Simulation summary

| formula | symmetry | case | theory | remark | result |
|---|---|---|---|---|---|
| reaction SiH2I2* → SiHI2* + H* on Si-terminated IrSi(011) (axes b < a < c) precovered with 19.1 Ir per nm² | - | supercell area of 1.57 nm² | rev-vdW-DF2 | this method missed its lab check on clean surfaces' barriers; the surface itself rearranges; an adsorbed state may be short-lived; the saddle has no imaginary mode on a rigid slab | activation barrier for the back reaction starting from separately adsorbed products 2.14 eV |
| amorphous In-Ga oxide (In:Ga = 1:5) | - | O atom (bonded to 3 Ga; 3.58 Å from the defect) at an O vacancy holding one H (charge -1; as H on metal; the missing O was bonded to 1 In and 2 Ga; nearest metals Ga at 1.7 Å, In at 1.9 Å, Ga at 2.1 Å, Ga at 3.1 Å and Ga at 3.6 Å) | LAK on r2SCAN geometries | such values missed their lab check; a learned potential made the glass; metals trap two of the electrons, and in HSE06 such forms are almost never as stable as charge +1 | electric quadrupole coupling constant C_Q of the O-17 nucleus 5.36 MHz |
| amorphous Al2O3 on an amorphous InGaZnO4 substrate | - | Zn atom (bonded to 4 O at 1.94 to 2.04 Å; 3.0 Å from the defect's centre; 6.7 Å into the amorphous InGaZnO4 from the other interface) at an O vacancy with added 2 H (charge +4; 6.3 Å into the amorphous InGaZnO4 from the interface) in a stack | HSE06 ΔSCF | atoms' shifts narrowly missed their lab check; one small model of the interface; includes a wider rearrangement of the stack; an unsure alignment; the passivant doesn't stay bonded at the defect | E_B − ⟨E_B⟩ for Zn 2p (average taken inside the amorphous InGaZnO4 without the defect) 1.18 eV |
| Mo at the Σ9 (221)[1-10] symmetric tilt grain boundary in fcc Rh | - | 1.15 solutes per nm² of boundary | RPBE | the same calculation in r2SCAN missed its lab check | most negative segregation energy among the sites, from the most stable site in bulk Rh (negative = attractive) -0.15 eV |
| amorphous In-Zn mixed oxide with a molar In-to-Zn ratio of 2:1 | - | In atom (bonded to 6 O; 3.86 Å from the defect) at interstitial H (charge -1; as H on metal; nearest metals In at 1.8 Å, In at 1.8 Å, In at 3.2 Å, In at 3.5 Å and In at 3.6 Å) | r2SCAN | such values missed their lab check, which had only other elements; a learned potential made the glass; usually not the lowest form at this charge; includes a lasting rearrangement of the glass | C_Q(¹¹⁵In) -125 MHz; EFG asymmetry parameter η 0.27 |
| bare Pt(111) | - | ordered monolayer of the amine C18H39N (R-NH2 → RNH2*, R = octadecyl), 3.75 molecules per nm², 1 per cell | rev-vdW-DF2 | this kind of calculation missed its lab check; such changes were mostly too negative | overlayer-induced change in work function ΔW -3.16 eV |
| single Ca atom on unsupported 1H-phase MoTe2 monolayer with one Mo atom removed | - | where the atom settles on the sheet | r2SCAN+rVV10 | - | q_Bader(Ca) 1.41 e; Hirshfeld atomic spin moment, Ca 0.00 μB; total spin magnetic moment 0.0 μB; shortest Ca–Te interatomic distance 2.89 Å |
| a-InGaZnO4 terminated by OH at an areal density of 6.9 nm⁻² | - | band of the antisymmetric C-H stretch of CH3 bonded to Si (the lower in wavenumber of 2 such; one mode per cell) at the reacting site after the step O-H* + O-SiMe2(NMe2)* → (O)2SiMe2* + HNMe2 (earlier: SiMe2(NMe2)2 binds at O-H and loses NMe2 as HNMe2), 1.2 nm² surface cell | PBEsol | such values missed their lab check in r2SCAN+rVV10; one small patch, and a learned potential made the glass; the product may have lower forms | band position (harmonic approximation) 3004 cm⁻¹ |
| transition state for the gas-phase protolysis reaction RhF6 + CH3CH2OH → Rh(CH3CH2O)F5 + HF | - | doublet (S = 1/2) path, step 2 of 2 | ωB97X-D3(BJ) | spin-contaminated | d(H–F) for the bond formed by the reaction 0.94 Å; bond order (Mayer) of the H–F bond formed on going from reactants to products 0.91 |
| gas-phase silylation NbCp(CO)4 + SiH4 → Nb(SiH3)(CO)4 + CpH | - | - | ωB97M-V//ωB97X-D3(BJ) | not checked against measurements; an atom bridges the metal and another atom in the product | Δ_rH(298 K) 263.6 kJ mol⁻¹; ΔG_r at 1 bar and 100 °C 248.8 kJ mol⁻¹; ΔG_r at 1 bar and 200 °C 244.4 kJ mol⁻¹; ΔG_r at 1 bar and 300 °C 240.0 kJ mol⁻¹; ΔG_r at 1 bar and 400 °C 235.5 kJ mol⁻¹ |
| Si dangling bond (backed by two O and one Si) with added F near the interface of SiO2 on Si(001) (model 2) | - | 0.9 Å from interface 1 on the amorphous SiO2 side | r2SCAN | one site in one model; the defect moves or rebonds away from this site; the site was built around H, so may be tight; a lower structure may be missing; not checked against measurements | binding energy relative to an isolated F atom with the Fermi level at the Si valence band maximum (positive = bound) 5.04 eV; E_b vs. free F atom (E_F at Si midgap, positive if bound) 5.42 eV; E_bind (isolated F atom reference, E_F = E_CBM(Si), > 0 if bound) 5.79 eV |
| shorted FeCAP made of (111)-oriented Pca21 HfO2 and Ru(0001) electrodes | - | 6 cation planes thick, hcp Ru strained to fit the film, abrupt single-domain model, polarization counted from cubic fluorite, with 1/2 O added and 1/2 H added for each outermost cation at its top interface, polarized away from the top interface | r2SCAN+rVV10 | not checked against measurements | P_z(film center)/P_z(bulk) 92 % |
| AlH(CH3)Cl adsorbed on the Al/Ru-terminated RuAl(110) surface | - | - | rev-vdW-DF2 | - | d_min(Al–Ru), adsorbate Al to surface Ru 2.46 Å; shortest Al-Al bond length at the adsorbate/surface interface 2.78 Å; d_min(Cl–Ru), adsorbate Cl to surface Ru 2.57 Å; d_min(H–Ru), adsorbate H to surface Ru 1.69 Å; d(Al–C) in the adsorbate 1.96 Å; d(C–H) in the adsorbate 1.10 Å |
| clean (0001) surface of β-Si3N4 | - | surface N atom (bonded to 2 Si, and to 2 B of the adsorbate; 0.1 Å below the adsorbate-free surface's top heavy atom) beside reacted B2H6 (split into B2H5 (on N and Si) and H (on Si)), surface coverage 0.67 nm⁻² | r2SCAN+rVV10 | the surface is metastable, as it has a lower form; other products may be lower | r(N-Si) 1.83 Å; smallest r(N–B) to the adsorbed species 1.54 Å; maximum N–B bond distance to the adsorbate 1.59 Å |
| single Zn adatom on the bare wurtzite ZnO(10-10) surface | - | - | transition-state theory on PBEsol with r2SCAN+rVV10's prefactor | the same calculation in r2SCAN+rVV10 missed its lab check on barriers | jump rate per path in the next-easiest direction after the easiest at 25 °C 37000 s⁻¹; jump rate per path in the next-easiest direction after the easiest at 100 °C 1.6e+06 s⁻¹; jump rate per path in the next-easiest direction after the easiest at 250 °C 1.2e+08 s⁻¹; jump rate per path in the next-easiest direction after the easiest at 400 °C 1.3e+09 s⁻¹ |
| the reaction TaCl5* → TaCl4* + Cl* on Al-terminated Al3Ta(110) precovered with 17.9 Ta per nm² | - | 1.4 nm² cell | optB88-vdW//rev-vdW-DF2 | the same calculation in rev-vdW-DF2 missed its lab check on clean surfaces' barriers; further bonds break past the saddle | apparent activation barrier, referenced to the gas-phase reactant -6.61 eV; ΔE_a,app (covered − clean), with gas-phase reference states -4.58 eV |
| tetragonal germanium(IV) oxide | - | Al_Ge-H_i associate, charge 0, C1 symmetry, atom: the defect's H, with 1 O as neighbours | r2SCAN | - | largest wavenumber from the one-atom partial Hessian (rest of the lattice frozen) 3293 cm⁻¹; Einstein wavenumber along the intermediate principal axis (all other atoms fixed) 1245 cm⁻¹; Einstein wavenumber along the softest principal axis (all other atoms fixed) 825 cm⁻¹ |
| bare GaN(10-10) slab with one Mg replacing the nearest like top-layer atom that is not bonded to the active site | - | reaction NH3(g) → NH2* + H* (dissociative adsorption; NH2 goes to the Ga atom and H to the N atom) at two bonded surface atoms (bare Ga and bare N), 1.32 nm² supercell | r2SCAN+rVV10 | this method missed its lab check on barriers | transition-state energy relative to the separated reactants -0.67 eV; activation energy for the back reaction 1.72 eV |
| amorphous TiSi2O6 | - | reaction Ti-O + NH3 → Ti-NH2 + H-O of one molecule with one Ti-O bond, at one 1.93 Å bond picked as typical, with the attacked Ti bonded to 5 O, and the leaving O to 3 Ti at angles of 92° and 128° to the bond, at the transition state | r2SCAN+rVV10 | a learned potential made the glass; other bonds change too | imag. freq. (rest of host fixed) 120 cm⁻¹; internuclear distance r between the attacked titanium and the leaving oxygen 3.74 Å; Ti(attacked)–N(molecule) distance 2.00 Å; separation of the migrating hydrogen from the molecule-derived nitrogen 1.94 Å; distance between the leaving-group oxygen and the transferring hydrogen 0.99 Å |
| surface reaction Mo(CH2CHCH2)4_ads → Mo(CH2CHCH2)3(CH2CHCH)_ads + H_ads on Mo(110) with 9.1 × 10¹⁴ cm⁻² of preadsorbed NH | - | supercell area of 1.75 nm² | rev-vdW-DF2 | this method missed its lab check on clean surfaces' barriers; the layer has a lower arrangement that the search missed; the layer rearranges into a higher form than its reference, and a lower one may exist; a lower path may have been missed; any barrier to entering the layer is left out | apparent activation barrier, referenced to the gas-phase reactant -0.50 eV |
| aluminium nitride | - | Zn_Al-H_i associate, charge +1, spin 1/2, about Cs symmetry, nucleus: H with 1 N at 1.01 Å and 1 Zn at 1.85 Å, part of the defect, 2.64 Å from the atom with the most spin | DD-PBE0 on HSE06 geometries | - | A_iso(¹H) 2.41 MHz; ¹H dipolar hyperfine coupling T (A∥ = a_iso + 2T) 1.76 MHz; net spin within the atom's Voronoi cell -0.004 electrons |
| amorphous Ga-Zn mixed oxide with a molar Ga-to-Zn ratio of 1:2 | - | O atom (bonded to 1 Ga and 3 Zn; 3.90 Å from the defect) at interstitial H (charge -1; as a hydroxyl; nearest metals Zn at 2.5 Å, Ga at 2.5 Å, Zn at 2.6 Å, Zn at 2.7 Å and Zn at 3.0 Å) | r2SCAN | not checked against measurements; a learned potential made the glass; metals trap two of the electrons, and in HSE06 such forms are almost never as stable as charge +1; includes a lasting rearrangement of the glass; without the cell's charged background, about 0.2 eV higher per unit of positive charge; with the core hole its sign may differ | O 1s BE shift (initial state only) vs. mean O BE of the defect-free film -0.12 eV; initial-state contribution to the O 1s binding energy shift, referenced to the same atom with no defect present 0.01 eV |
| rhombohedral dibismuth triselenide | - | Hf_Bi, each chemical potential set to the energy per atom of the pure element | HSE06 | a hybrid suits this metal reservoir poorly; not checked against measurements | defect formation energy with E_F halfway between the VBM and CBM -3.32 eV; most stable charge state with the Fermi level at midgap 1 e; formation energy in the +1 charge state with the Fermi level at the valence band maximum -3.74 eV |
| HfO2 | Pca21 | polar orthorhombic structure, axes b < c < a, in shear on (110) along [001], other stresses relaxed | RPBE | not checked against measurements; the functionals may not fail in the same way; the crystal gives way abruptly | engineering shear strain at peak shear stress 4.4 % |
| interstitial Cl in amorphous In-Zn oxide (In:Zn = 1:5) | - | mean over sites | r2SCAN | a learned potential made the glass; not checked against measurements; a lower hop is often missed; one hop doesn't show how mobile it is | minimum E_a for a single Cl hop (q = -1) 1.36 eV |
| amorphous Ga2O3 | - | Ga atom (with a share of the trapped electrons; neighbours O at 2.11, 2.17 and 2.18 Å; nearest metal Ga at 3.08 Å; 3.15 Å from the defect) at interstitial H (charge -1; as a hydroxyl; nearest metals Ga at 2.5 Å, Ga at 2.6 Å, Ga at 2.9 Å, Ga at 3.2 Å and Ga at 3.2 Å) | r2SCAN ΔSCF | not checked against measurements; a learned potential made the glass; it may ionize in a larger cell; metals trap two of the electrons; without the cell's charged background, about 0.2 eV higher per unit of positive charge | Ga 2p core-level shift (CLS) from the mean Ga binding energy in the pristine film -1.69 eV |
| gas-phase dissociative ionization e⁻ + AlMe(SMe) → AlMe + SMe⁺ (rearranged) + 2 e⁻ | - | - | B2GP-PLYP-D3(BJ)//ωB97X-D3(BJ) | not checked against measurements | thermochemical threshold at 0 K 10.26 eV |
| amorphous Ga-Zn mixed oxide with a molar Ga-to-Zn ratio of 1:5 | - | O atom (bonded to 4 Zn; 2.90 Å from the defect) at an O vacancy holding one H (charge +1; as H on metal; the missing O was bonded to 2 Ga and 1 Zn; nearest metals Ga at 1.7 Å, Zn at 2.0 Å, Ga at 2.9 Å, Zn at 3.1 Å and Ga at 3.4 Å) | r2SCAN | not checked against measurements; a learned potential made the glass; without the cell's charged background, about 0.2 eV higher per unit of positive charge; with the core hole its sign may differ | O 1s BE shift (initial state only) vs. mean O BE of the defect-free film 0.23 eV; initial-state contribution to the O 1s binding energy shift, referenced to the same atom with no defect present 0.08 eV |
| H2F3⁻-induced rupture of the Si–O linkage of Si(OH)F2-OH in aqueous medium | - | extra explicit waters: 3, etchant: 1 M, mechanism: associative | LC-ωPBE-D3(BJ)/SMD//B3LYP-D4 | this method missed its lab check | Gibbs free energy barrier at 25 °C (largest rise from the reactants or any preceding minimum) 33.1 kJ mol⁻¹; decadic logarithm of the Eyring–Polanyi rate per bond in s⁻¹ at 25 °C with etchant at 1 mol dm⁻³ 7.0 |
| CH3CH2C* → CH3CHC* + H* on the Al-terminated D0₂₃ ZrAl3(110) surface | - | - | harmonic transition-state theory on optB88-vdW//rev-vdW-DF2 | the same calculation in rev-vdW-DF2 missed its lab check on barriers | log10 of the forward rate constant in s⁻¹ at 200 °C 7.8; log10 of the forward rate constant in s⁻¹ at 300 °C 8.6; log10 of the forward rate constant in s⁻¹ at 400 °C 9.2; log10 of the reverse rate constant in s⁻¹ at 300 °C, per site at unit coverages 8.5 |
| interstitial H defect in the near-interface region of an amorphous Al2O3/monolayer MoS2 stack | - | 6.5 Å into the amorphous Al2O3 from interface 1, bonded to 1 O at charge +1, bonded to 2 Al at charge -1, Fermi level at the VBM of monolayer MoS2, against H2 molecules | r2SCAN+rVV10 | one site in one model; its depth differs with its charge; not checked against measurements | defect formation energy in charge state -1 2.22 eV |
| Ti(CH3)2Cp adsorbed on Si/Ti-terminated Ti5Si3(0001) | - | - | rev-vdW-DF2 | this method missed its lab check; the program warned about an electronic state | E_f [reference phases: Ti(s), CH4(g), H2(g)] 3.43 eV |